We ran r2SCAN on HSE06 geometries on Si on Ga's site next to a vacancy of Ga in zinc-blende GaP (space group F-43m) (charge 0, spin 1, about Cs symmetry, nucleus: P with 1 Si at 2.23 Å and 2 Ga at 2.38 Å, 3.69 Å from the atom with the most spin) (remark: rough, as it's sensitive to the k-mesh; the isotropic part lacks core polarization) and found that its isotropic component of the phosphorus-31 hyperfine tensor is 57.5 MHz and its axial hyperfine parameter b of phosphorus-31 (with A∥ = a + 2b) is 10.0 MHz.